Computed values

Crystal, Symmetry, Theory, Energy of formation [eV per atom]
Ga₃PAs₂, No. 186, GGA-PBEsol, -0.33